DFT (PBEsol) run on Sc2MgZn [P4/mmm] (remark: without LO-TO splitting) finished: highest optical phonon frequency at Γ = 249 cm^-1
r2SCAN meta-GGA run on Y3MgPt4Sb4 [No. 215] finished: aggregate compressional wave velocity V_P = 4.264 km/s, aggregate shear-wave velocity V_S = 2.268 km/s, θ_D from the mean sound velocity = 264.6 K
r2SCAN meta-GGA run on Mg2ScPt3 [No. 123] finished: lowest optical phonon frequency at Γ (imaginary shown as negative) = 82.12 cm^-1
DFT (PBEsol) run on Ti4Ir [No. 87] finished: cell volume per atom = 15.5 A^3/atom